D019 InNi3 (under biaxial strain of +3% in the (11-20) plane) was studied in r2SCAN, where its εzz (z normal to the (11-20) plane) equals -2.432 %.
Ag3CuTi2 [P-6m2] (under biaxial strain of -1.5% in the (11-20) plane) was studied in r2SCAN, where its εzz (z normal to the (11-20) plane) equals 1.210 %.
Hg2Mg2S3Se [R3m] (under biaxial strain of -1% in the (11-20) plane) was studied in HSE06, where its εzz (z normal to the (11-20) plane) equals 0.955 %.
Bi4CdGa4Te [R3m] (under biaxial strain of -1.5% in the (11-20) plane) was studied in r2SCAN, where its εzz (z normal to the (11-20) plane) equals 1.074 %.
Within PBEsol, silver aluminum disulfide (AgAlS2) [P3m1] (under biaxial strain of -0.75% in the (11-20) plane) is found to have an εzz (z normal to the (11-20) plane) of 0.647 %.
CSe2TaV [P3m1] (under biaxial strain of -0.75% in the (11-20) plane) was studied in r2SCAN+D3(BJ), where its εzz (z normal to the (11-20) plane) equals 0.195 %.
Al6As3GaP4 [R3m] (under biaxial strain of -1% in the (11-20) plane) was studied in PBEsol, where its εzz (z normal to the (11-20) plane) equals 0.662 %.
Within r2SCAN, AsGaIn5P5 [P3m1] (under biaxial strain of -1% in the (11-20) plane) is found to have an εzz (z normal to the (11-20) plane) of 0.705 %.
Within HSE06, Cd3STe3Zn [R3m] (under biaxial strain of +3% in the (11-20) plane) is found to have an εzz (z normal to the (11-20) plane) of -2.265 %.
Within r2SCAN, Ga3VO7 [R3m] (+1% biaxial strain in the (11-20) plane) is found to have an εzz (z normal to the (11-20) plane) of -1.039 %.
BaAuSn [P63/mmc] (+0.75% biaxial strain in the (11-20) plane) was studied in r2SCAN, where its εzz (z normal to the (11-20) plane) equals -0.825 %.
wurtzite cadmium(II) sulfide [P6_3mc] (under biaxial strain of +1.5% in the (11-20) plane) was studied in r2SCAN, where its εzz (z normal to the (11-20) plane) equals -1.659 %.
Within r2SCAN, C4HfSiZr2 [P3m1] (under biaxial strain of -0.75% in the (11-20) plane) is found to have an εzz (z normal to the (11-20) plane) of 0.747 %.
Within r2SCAN, Al3NPAs [P3m1] (+1% biaxial strain in the (11-20) plane) is found to have an εzz (z normal to the (11-20) plane) of -0.878 %.
hexagonal-diamond germanium [P6_3/mmc] (under biaxial strain of -1.2% in the (11-20) plane) was studied in r2SCAN, where its εzz (z normal to the (11-20) plane) equals 0.552 %.
Within r2SCAN, CdZn4Se4Te [R3m] (+0.8% biaxial strain in the (11-20) plane) is found to have an εzz (z normal to the (11-20) plane) of -0.607 %.
Within PBEsol, Sn2GeSe3 [P3m1] (+1.6% biaxial strain in the (11-20) plane) is found to have an εzz (z normal to the (11-20) plane) of -0.950 %.
Within r2SCAN, Ag5Sr [P6/mmm] (under biaxial strain of +3% in the (11-20) plane) is found to have an εzz (z normal to the (11-20) plane) of -2.827 %.
Within r2SCAN, GaIn2NSb2 [P3m1] (under biaxial strain of +1.5% in the (11-20) plane) is found to have an εzz (z normal to the (11-20) plane) of -1.395 %.
Within HSE06, silicon carbide (SiC) [P3m1] (under biaxial strain of +1.5% in the (11-20) plane) is found to have an εzz (z normal to the (11-20) plane) of -0.424 %.
Mg3S3SeZn [R3m] (under biaxial strain of +1.5% in the (11-20) plane) was studied in r2SCAN, where its εzz (z normal to the (11-20) plane) equals -1.197 %.
Within r2SCAN, NiAs-type IrSn (under biaxial strain of +0.5% in the (11-20) plane) is found to have an εzz (z normal to the (11-20) plane) of -0.659 %.
As2B4PSb [R3m] (under biaxial strain of +1% in the (11-20) plane) was studied in HSE06, where its εzz (z normal to the (11-20) plane) equals -0.273 %.
CdZn2S3 [P3m1] (+2.4% biaxial strain in the (11-20) plane) was studied in PBEsol, where its εzz (z normal to the (11-20) plane) equals -1.930 %.
Within r2SCAN, wurtzite gallium(III) phosphide [P6_3mc] (under biaxial strain of +0.5% in the (11-20) plane) is found to have an εzz (z normal to the (11-20) plane) of -0.249 %.
Al3Ga2InSb6 [P3m1] (under biaxial strain of +1% in the (11-20) plane) was studied in r2SCAN, where its εzz (z normal to the (11-20) plane) equals -0.561 %.
Within r2SCAN, indium(I) selenide (In2Se) [P-3m1] (under biaxial strain of -0.5% in the (11-20) plane) is found to have an εzz (z normal to the (11-20) plane) of 0.329 %.
Within r2SCAN, CdHg4SeTe4 [R3m] (+1.5% biaxial strain in the (11-20) plane) is found to have an εzz (z normal to the (11-20) plane) of -1.390 %.
Within r2SCAN, AgF2K [P6_3/mmc] (under biaxial strain of -3% in the (11-20) plane) is found to have an εzz (z normal to the (11-20) plane) of 3.982 %.
BiInO2 [P6_3/mmc] (under biaxial strain of -1.2% in the (11-20) plane) was studied in r2SCAN, where its εzz (z normal to the (11-20) plane) equals 1.389 %.
Within r2SCAN, wurtzite cadmium selenide (under biaxial strain of -1% in the (11-20) plane) is found to have an εzz (z normal to the (11-20) plane) of 1.159 %.
Within r2SCAN, ilmenite-type ZnGeO3 [R-3] (+3% biaxial strain in the (11-20) plane) (remark: doubtful: two programs disagree under PBEsol) is found to have an εzz (z normal to the (11-20) plane) of -1.817 %.